Task: estimate the DFT-PBEsol result for rhombohedral GaBP₂ (space group R3m) (+1.5% uniaxial strain parallel to [112̄0]).
Answer: avg. transverse strain εT -0.273 %